{"compound": "SiC", "space_group": "Pnnm", "method": "r2SCAN", "bulk modulus [GPa]": 222, "experimental value": "SiC (phase not stated): bulk modulus 213 GPa (ceramic)"}
{"compound": "ScTh4O4S5", "space_group": "I4/mmm", "method": "r2SCAN, from the optical spectrum", "plasma energy of the free electrons [eV]": 2.28}
{"compound": "Y3CS", "space_group": "C2", "method": "PBEsol", "density [g/cm³]": 4.82, "energy above competing phases [meV/atom]": 35, "states at Fermi level [per eV per atom]": 0.44}
{"compound": "BiNiO3", "space_group": "Pnma", "method": "r2SCAN+U", "volume [Å³/atom]": 12.3}
{"compound": "IrPt3Ag4As", "space_group": "Amm2", "method": "r2SCAN+rVV10", "volume [Å³/atom]": 16.2}
{"compound": "Ir4Ga8Si", "space_group": "Cmce", "method": "r2SCAN", "net magnetic moment [μB/atom]": 0.00}
{"compound": "LaTiRuO6", "space_group": "P6322", "method": "r2SCAN+U", "shear modulus [GPa]": 48, "Young's modulus [GPa]": 130}
{"compound": "Y2GeI2", "space_group": "R-3m", "system": "temperature: 900, carriers: electrons, doping: 19", "method": "r2SCAN's bands with HSE06's correction to the gap (with spin-orbit coupling)", "calculated band gap with spin-orbit coupling [eV]": 0.48}
{"compound": "Ru2HfSi", "space_group": "Fm-3m", "system": "temperature: 300", "method": "Boltzmann equation in r2SCAN", "mean lattice thermal conductivity at 300 K by the Boltzmann equation in r2SCAN [W/(m K)]": 16.18, "lattice thermal conductivity in its worst direction at 300 K by the Boltzmann equation in r2SCAN [W/(m K)]": 16.18, "ratio of the best direction's lattice thermal conductivity to the worst's at 300 K by the Boltzmann equation in r2SCAN": 1.00, "mean width of the phonons, as a share of their frequency, at 300 K by the Boltzmann equation in r2SCAN [%]": 0.60, "share of the lattice thermal conductivity that is tunnelling between modes at 300 K by the Boltzmann equation in r2SCAN [%]": 1.00}
{"compound": "MnGe2O6", "space_group": "P42/mnm", "method": "r2SCAN+U", "largest atomic moment [μB]": 2.60, "magnetisation [T]": 0.42, "lead of parallel spins over the best other order [meV per magnetic atom]": 0.8}
{"compound": "InGa7Se11", "space_group": "P1", "method": "r2SCAN+rVV10", "density [g/cm³]": 5.04, "energy above competing phases [meV/atom]": 24, "cohesive energy [eV/atom]": 3.47}
{"compound": "CuMg4V3O12", "space_group": "I-42d", "method": "HSE06", "formation energy [eV/atom]": -2.48}
{"compound": "Li3Pd4Be16Al", "space_group": "R3m", "method": "r2SCAN", "density [g/cm³]": 4.40, "energy above competing phases [meV/atom]": 38, "cohesive energy [eV/atom]": 3.87, "states at Fermi level [per eV per atom]": 0.16}
{"compound": "wolframite-type GaTaO4", "method": "r2SCAN with the gap of HSE06, with independent particles", "film's extinction coefficient k at 193 nm": 0.68, "film's refractive index n at 193 nm": 3.03}
{"compound": "La2GaN3", "space_group": "C2/c", "method": "r2SCANh", "calculated least direct gap [eV]": 2.79, "calculated band gap with spin-orbit coupling [eV]": 2.66, "density [g/cm³]": 6.95, "energy above competing phases [meV/atom]": -23, "experimental value": "La2GaN3 (phase not stated): density 6.97 g/cm³ (167 K, calculated from X-ray cell)"}
{"compound": "MnAl12", "space_group": "Im-3", "system": "(211) surface", "method": "r2SCAN", "work function [eV]": 4.23}